DFT results

Crystal, Symmetry, Case, Functional, Remark, Result
BaAc₂GeSe₂(0 1 3) surface, Pmma, -, r2SCAN+rVV10, -, work function 2.97 eV
Ca₂Zr₃Ge₄, P4₁2₁2, -, PBEsol, -, volume per atom 20.9 Å³ per atom
NaBiS2, P41212, -, r2SCAN+rVV10, -, enthalpy of formation -0.88 eV/atom
Pt₂Ge(1 0 3) surface, I4/mmm, -, r2SCAN, -, work function 4.97 eV
KCoO, I4/mmm, -, r2SCAN, -, rigidity modulus 16 GPa; E 42 GPa
Li₂ZnMo₂O₈, R3, -, r2SCAN, -, volume per atom 15.1 Å³ per atom
Sc₄Bi₃Sb, Pm3̄m, -, r2SCAN+rVV10, -, net magnetization 0.00 μB/atom
PbLaS, Pmmn, -, HSE06 with spin-orbit coupling, -, HSE06 energy gap without minus with spin-orbit interaction 0.00 eV
ScHf2Ge4VSe12, P3, -, r2SCAN+rVV10, the magnetic order is undecided, maximum local moment m_max 1.99 Bohr magnetons; μ0M 0.05 T; absolute value of the spin polarization at EF 63 %; magnetic energy difference ΔE = E_other − EFM (lowest-energy other order) 0.0 meV per magnetic atom
Mg3SnN, Pm-3m, -, r2SCAN, -, crystallographic density Dx 4.12 g/cm3; decomposition energy ΔEd (compound minus competing phases) 91 meV per atom; cohesive energy per atom 3.12 eV/atom; density of states at the Fermi level 0.58 per eV per atom
Sr16UTa6TcO24N8, P2, -, r2SCAN, -, maximum local moment m_max 1.51 Bohr magnetons; μ0M 0.00 T; magnetic energy difference ΔE = E_other − EFM (lowest-energy other order) -33 meV per magnetic atom
CdZnGaAlSbAsS₂, P2₁, -, r2SCAN, -, net magnetization 0.00 μB/atom
Zn2SiS4, Pnma, -, HSE06+D3, -, net magnetization 0.00 μB/atom
Cu₂O₃(3 1 0) surface, Fdd2, -, r2SCAN+U+rVV10, -, work function 6.70 eV
Sn₅O₆, P2₁/c, -, r2SCAN, -, rigidity modulus 24 GPa; E 57 GPa
2H-NaTaS₂, -, -, the RPA on formation and cohesion (on r2SCAN's orbitals), -, formation energy E_f at the RPA level -1.37 eV/atom; RPA atomization energy per atom 5.01 eV/atom
InGeSiSb, Cc, -, r2SCAN, -, enthalpy of formation 0.01 eV/atom
KHg₄Ga₅Se₆S₆, P1, -, r2SCAN, -, calculated minimum direct band gap 1.49 eV
W₃CoB₃, Cmcm, -, r2SCAN, -, crystallographic density Dx 14.95 g/cm3; decomposition energy ΔEd (compound minus competing phases) -12 meV per atom; cohesive energy per atom 7.16 eV/atom; density of states at the Fermi level 0.38 per eV per atom
La₅InSe₄(3 1 0) surface, I4/m, -, r2SCAN, "on (310), nearest to In and La", "r2SCAN E_act for H₂_ads dissociation 0.80 eV; ΔE‡_diss from H₂(g) (r²SCAN) 0.62 eV; ETS(H₂ dissociation, r²SCAN) 0.62 eV"
Ni4V9O27, P-1, "(010) surface, on: anion", r2SCAN+U, -, ΔE_H* (anion site) -2.72 eV
Zr4Co2N, Fd-3m, -, r2SCAN, -, rigidity modulus 80 GPa; E 205 GPa
Cd15SnGe16N32, P1, -, r2SCANh, -, calculated band gap with SOC 0.93 eV; crystallographic density Dx 6.76 g/cm3; decomposition energy ΔEd (compound minus competing phases) 30 meV per atom
Hf12Ta2CdGa4C8Bi4, P2/m, -, r2SCAN+rVV10, -, crystallographic density Dx 11.32 g/cm3; cohesive energy per atom 6.62 eV/atom; density of states at the Fermi level 0.27 per eV per atom
ordered CdTe₀.₅Se₀.₂₅S₀.₂₅, Pm, -, "the study of doping limits (r2SCAN+rVV10, against HSE06's band edges)", -, "E_pin(p-type) − E_VBM -0.49 eV; upper limit of the Fermi level under n-type doping, measured down from the CBM -0.81 eV"
ZrPt₈Si₄, I4/mmm, -, r2SCAN, -, enthalpy of formation -0.61 eV/atom
high-temperature GeSe₂, -, As_Se defect, "r2SCAN+rVV10, against HSE06's band edges", -, energy separation between the deepest defect level and the nearest band edge 1.11 eV; donor CTL below the CB minimum 1.64 eV; acceptor ionization energy ΔEA from the valence band edge 1.32 eV; classical capture barrier 1.04 eV; peak position of the acceptor luminescence band 1.06 eV
Ca₂Gd₃Bi₃TeO₁₃, C2/m, -, r2SCAN, -, enthalpy of formation -2.47 eV/atom
Ta₃Co₂Au₃(0 0 1) surface, P2/m, -, r2SCAN, "on (001), next to Au", "ΔE‡_diss from H₂O(g) (r²SCAN) 1.47 eV; r2SCAN E_act for H₂O_ads dissociation 1.72 eV; ETS(H₂O dissociation, r²SCAN) 1.47 eV; H₂O dissociated-state energy with the fragments next to each other (r2SCAN meta-GGA) 1.11 eV"
Zr₄Ti₂SnTcSe₁₆(0 0 1) surface, C2/m, -, r2SCAN+rVV10, -, work function 5.78 eV
Ca₃GeSe₃S, I4̄, -, r2SCAN+rVV10, -, bulk modulus B0 49 GPa
CsK₂Pd₄Sn₂, Fmm2, -, r2SCAN+rVV10, -, weighted surface energy γ̄ (Wulff shape) 0.22 J/m^2; dominant facet family's share of the equilibrium crystal shape (ECS) area 63 %; equilibrium crystal shape (ECS) flatness 2.99; elongation of the equilibrium crystal habit 1.2; particle sphericity from the Wulff construction 0.71; energy of formation of a 5 nm nanocrystal -0.241 eV/atom